[rev-vdW-DF2] TlF (P63/mmc): ΔE relative to Pbcm = 83.19 meV atom⁻¹